Calculated properties

When an O atom (bonded to 1 Ga and 3 Zn; 2.77 Å from the defect) at interstitial H (charge -1; as a hydroxyl; nearest metals Ga at 2.4 Å, Zn at 2.4 Å, Zn at 2.7 Å, Zn at 3.1 Å and Zn at 3.2 Å) in amorphous Ga-Zn-O with Ga:Zn = 1:1 is calculated with r2SCAN (remark: not checked against measurements; a learned potential made the glass; metals trap two of the electrons, and in HSE06 such forms are almost never as stable as charge +1; includes a lasting rearrangement of the glass; without the cell's charged background, about 0.2 eV higher per unit of positive charge; with the core hole its sign may differ), the initial-state ΔBE(O 1s) vs. the O mean in the defect-free film is 0.55 eV and the initial-state oxygen 1s core-electron binding energy minus that of the same atom without the defect is 0.10 eV. When substitutional zirconium on the gallium site in monoclinic Ga2O3 (octahedral Ga position, defect charge +1, N_defect = 1 x 10^20 cm^-3, carrier scattering of phonons omitted) is calculated with PBEsol (partly with r²SCAN force constants) + T-matrix and Boltzmann transport (remark: the same calculation in r2SCAN missed its lab check on dopants that give free carriers; the longest shear waves are probably too slow), the ⟨τph-def⁻¹⟩ at 1 THz (mass difference only) is 0.0092 ns⁻¹. We ran LC-ωPBE-D3(BJ)/SMD//B3LYP-D4 on the reaction H2O + GaCl2(NH2)(H2O) → NH3 + GaCl2(OH)(H2O) in aqueous solution (non-ionized species at 1 mol·L⁻¹ in pure water, solvent not modeled explicitly) (remark: checked against only a few measurements) and found that its Gibbs free energy of reaction at 25 °C is 55.2 kJ mol⁻¹. When HCOOH adsorbed on amorphous Si3N4 film surface with NH2 and NH site densities of 4.3 and 4.3 nm⁻², respectively (in-plane cell area 1.16 nm²) is calculated with ωB97M-V//r²SCAN+rVV10 (remark: not checked against measurements; one patch of a glass that a learned potential made; the slab has a lower form), the non-dissociative adsorption energy (negative if bound) is -0.91 eV. We ran LDA on (Zn, Sn)-codoped w-GaN with Zn on 16.7% and Sn on 16.7% of cation sites (stress-free, Ga32Zn8Sn8N48 SQS supercell, one configuration, monodomain) (remark: the same calculation in r2SCAN+rVV10 missed its lab check; the gap is narrow, which makes responses unsure) and found that its piezoelectric charge constant d33 is 4.0 pm/V, its piezoelectric charge constant d31 is -2.0 pm/V, its piezoelectric charge constant d15 is -4.4 pm/V and its d33,f piezo coefficient of a clamped thin film (c-axis direction) is 2.79 pm/V. We ran HSE06 on r²SCAN geometries on an O atom (bonded to 1 In and 2 Ga at 1.86 to 2.16 Å) in InGaZnO4 in a low-density amorphous state at 4.75 g/cm³ (pristine structure from quench run 2) (remark: such values missed their lab check; a learned potential made the glass) and found that its C_Q (e²qQ/h) of ¹⁷O is 5.24 MHz. We ran harmonic transition-state theory on optB88-vdW//rev-vdW-DF2 on the elementary step Ir(CH2CHCH2)3* + O* → Ir(CH2CHCH2)2* + CH2CH(CH2)O* on Ir(111) (remark: the same calculation in rev-vdW-DF2 missed its lab check on barriers; only an estimate, as no saddle converged) and found that its base-10 logarithm of the per-site forward rate constant in s⁻¹ at 200 °C and unit coverages is 6.9, its base-10 logarithm of the per-site forward rate constant in s⁻¹ at 300 °C and unit coverages is 7.8, its base-10 logarithm of the per-site forward rate constant in s⁻¹ at 400 °C and unit coverages is 8.4 and its lg(k_rev/s⁻¹) at 300 °C, site-normalised, unit coverages is -14.0. When a titanium interstitial in HfZrO4 in Cmmm, #65 is calculated with HSE06 (remark: a lower state may be missing; this method missed its lab check), the most positive stable charge is 4 e. We ran LDA on polar orthorhombic (space group No. 29) Hf0.5Zr0.5O2 co-substituted with Y (6.25% of cation sites) and Ga (6.25% of cation sites) plus compensating O-site vacancies (3.12% of O sites) (σ = 0, Hf14Zr14Y2Ga2O62 SQS (one configuration), homogeneous P reversal through Pbcm, O anions traversing the metal planes) (remark: the same calculation in r2SCAN+rVV10 missed its lab check; real films switch at far lower fields) and found that its ideal coercive field from the steepest point of the switching energy profile, forward is 19.4 MV/cm and its intrinsic coercive field from the maximum slope of the switching path, backward is 10.9 MV/cm. When the gas-phase reaction AsH2(OH) → AsH + H2O is calculated with transition-state theory on ωB97M-V//PBE0-D3(BJ) (remark: not checked against measurements; the products need a change of spin), the log10 of the high-pressure-limit rate constant in s⁻¹ at 200 °C is -10.8, the log10 of the high-pressure-limit rate constant in s⁻¹ at 300 °C is -6.5 and the log10 of the high-pressure-limit rate constant in s⁻¹ at 400 °C is -3.5. We ran PBE0-D3(BJ)//ωB97X-D3(BJ) on the gas-phase dissociative electron attachment e⁻ + Ti(MeCp)Cl3 → Ti(MeCp)Cl2⁻ + Cl (remark: not checked against measurements) and found that its thermochemical threshold at 0 K is 2.20 eV. We ran r²SCAN+rVV10 on the reaction O-H* + Ru(EtCp)(dmpd) → O-Ru(EtCp)* + Hdmpd (Ru(EtCp)(dmpd) = (2,4-dimethylpentadienyl)(ethylcyclopentadienyl)ruthenium) on a-HfO2 with a surface OH coverage of 6.7 per nm² (in-plane cell area 1.19 nm²) (remark: one patch of a glass that a learned potential made) and found that its length of the new Ru-O bond in the product is 2.07 Å. We ran HSE06 on r²SCAN geometries on a Zn atom (bonded to 4 O at 1.91 to 2.05 Å) in In-Ga-Zn oxide (amorphous, 1:1:2 metal atomic ratio) (pristine structure from quench run 6) (remark: such values missed their lab check; a learned potential made the glass) and found that its C_Q (e²qQ/h) of ⁶⁷Zn is -17.8 MHz. When the reaction Si-O + NH3 → Si-NH2 + H-O of one molecule with one Si-O bond in Si32C16O48H32 model of organosilicate glass (SiCOH) in which one bridge in four is CH2 (breaking one 1.62 Å bond, chosen for its low saddle-point energy, between an attacked Si with 4 O ligands and a leaving O linking 2 Si at an angle of 162°) is calculated with rev-vdW-DF2 on r²SCAN+rVV10 geometries (remark: the same calculation in r2SCAN+rVV10 missed its lab check on reaction energies; the glass is a bond-switching model), the product-state energy with the free molecule plus empty glass as the zero of energy (negative = more stable) is 0.13 eV. When substitutional tungsten on the boron site in zinc-blende BP in F-43m, #216 is calculated with r2SCAN (remark: the spin is unsure), the no. of unpaired electrons for defect charge +1 is 2, the no. of unpaired electrons for defect charge 0 is 1, the no. of unpaired electrons for defect charge -1 is 0.0, the m_loc(W), q = +1, PAW-sphere projection is 1.48 μB and the m_loc(W), q = 0, PAW-sphere projection is 0.72 μB. When interstitial F in zinc-blende GaAs in F-43m is calculated with DD-RSH-CAM (remark: a lower state may be missing; this method missed its lab check), the most positive stable charge is 1 e and the minimum stable charge state is -1 e.